Computed values

lithium nickel phosphide (Li2Ni12P7) [P-6, hexagonal] (r²SCAN geometry) was studied in DFT-PBEsol, where its Fermi velocity averaged over the Fermi surface equals 2.71 ×10⁵ m/s. Within DFT-PBEsol, La3Sn5 intermetallic [Cmcm, orthorhombic] (structure optimized with r2SCAN, axes chosen so that c > a > b) is found to have a Fermi velocity averaged over the Fermi surface of 3.10 ×10⁵ m/s. Rh2Ga9 [P21/c] (r2SCAN structure, axes b < a < c) was studied in DFT (r2SCAN), where its Fermi velocity averaged over the Fermi surface equals 5.98 ×10⁵ m/s. calcium nickel boride (CaNi12B6) [R-3m, rhombohedral] (r²SCAN geometry) was studied in LAK, where its Fermi velocity averaged over the Fermi surface equals 3.06 ×10⁵ m/s. KAu4Sn6 intermetallic [Fddd, orthorhombic] (crystal structure from r²SCAN, cell edges a, b, c in order of increasing length) was studied in DFT-PBEsol, where its Fermi velocity averaged over the Fermi surface equals 6.45 ×10⁵ m/s. Within LAK, zirconium cobalt silicide (ZrCo2Si2) [I4/mmm, tetragonal] (r²SCAN geometry) is found to have a Fermi velocity averaged over the Fermi surface of 5.23 ×10⁵ m/s. Within r²SCAN + spin-orbit coupling, B2 MgLa [Pm-3m, cubic] (r²SCAN geometry) is found to have a Fermi velocity averaged over the Fermi surface of 4.14 ×10⁵ m/s. Li2AuIn [F-43m] (r2SCAN structure) was studied in LAK, where its Fermi velocity averaged over the Fermi surface equals 11.9 ×10⁵ m/s. Within DFT (r2SCAN), LaMo6S8 [R-3] (r2SCAN structure) is found to have a Fermi velocity averaged over the Fermi surface of 1.66 ×10⁵ m/s. Within LAK, tungsten cobalt phosphide (WCoP) [Pnma, orthorhombic] (structure optimized with r2SCAN, axes chosen so that c > a > b) is found to have a Fermi velocity averaged over the Fermi surface of 3.07 ×10⁵ m/s. Y3Au2 [P4/mbm] (r2SCAN structure) was studied in DFT-PBEsol, where its Fermi velocity averaged over the Fermi surface equals 2.16 ×10⁵ m/s. PdSb2 [Pa-3] (r2SCAN structure) was studied in hybrid DFT (HSE06), where its Fermi velocity averaged over the Fermi surface equals 5.85 ×10⁵ m/s.